Calculations on the etch step (*Ge)(*GeH)2Ge• + BCl3(g) → (*Ge)(*GeH)2GeCl + BCl2(g) (the dangling bond taking Cl from BCl3) on (110)-oriented germanium in which every top surface atom carries one H atom (1.36 nm² supercell) with r2SCAN+rVV10 yield a Ge-Cl distance at the transition state (a bond that the reaction forms) of 2.24 Å and a Cl-B distance at the transition state (a bond that the reaction breaks) of 2.58 Å.